Task: estimate the PBEsol result for the H-vacancy pair (H$_\text{i}$–V$_\text{S}$) in 2H-molybdenum disulphide (2H polytype, at the measured lattice, charge -1, C3v symmetry).
Answer: mean distance from H to 3 Mo neighbours (for the defect's H) 2.040 Å